formula; space group; system; theory; result; observed
ZrTa₂C₂; Immm; (011) slab; r²SCAN; surface formation energy 2.7 J/m2; -
TiV₂C₃; P3̄m1; -; r²SCAN; "shear modulus μ 218 GPa; Young modulus 527 GPa"; -
AgMg₂InS₄; Pmn2₁; -; r²SCAN; volume 24 A^3/atom; -
V2BC; Cmcm; -; r²SCAN; volume 9 A^3/atom; -
Ti₂V₂C₃; C2/m; -; isotropic Eliashberg theory in r2SCAN; superconducting transition temperature from isotropic Eliashberg theory 0.0 K; -
thorium oxide sulfide; P4/nmm; -; r2SCAN, from the elastic constants; "polycrystalline longitudinal sound velocity 5.20 km/s; vt (polycrystal) 2.80 km/s; Debye characteristic temperature from elastic data 356 K"; -
NdTeF; P4/nmm; -; r²SCAN; largest eigenvalue of κ_lat (r2SCAN, phonon BTE, T = 300 K) 3.04 W/m·K; -
rhombohedral lanthanum nickel manganese oxide; R3̄; (0001) slab; r²SCAN; surface formation energy 1.5 J/m2; -
Cu₂ZnSnTe₂Se₂; C2; -; r2SCAN+rVV10; bulk modulus B 60 GPa; -
stannite-type Cu₂ZnGeTe₄; -; -; r2SCAN+rVV10; "mass density 6.02 g/cc; formation energy with respect to competing phases 14 meV atom⁻¹; atomization energy per atom 3.21 eV atom⁻¹; electronic density of states at the Fermi level N(EF) 0.04 per eV per atom"; density = 6.067 g/cm³ (stannite, 300 K, X-ray)
ScPdZn; Cmcm; -; GGA-PBEsol; electron-phonon resistivity at 300 K 17 uOhm cm; -
Nb₃Al₂C; P4₁32; (221) slab; r²SCAN; surface formation energy 2.4 J/m2; -
Hf3O; R-3c; (0001) surface; learned potential, on a structure that it relaxed and DFT didn't; MLIP adsorption energy of O (MLIP-relaxed structure, no DFT relaxation) -3.64 eV; -
Ta₂V₃Ge; P6₃/mmc; (101̄0) slab; r²SCAN; work function φ 4.4 eV; -
HfMn₆Sn₆; P6/mmm; -; r²SCAN; bulk modulus B 66 GPa; -
Be₂SnGeP₄; I4̄; -; a fit to the RPA's screening (on r2SCAN's bands); inverse screening radius 1.26 Å⁻¹; -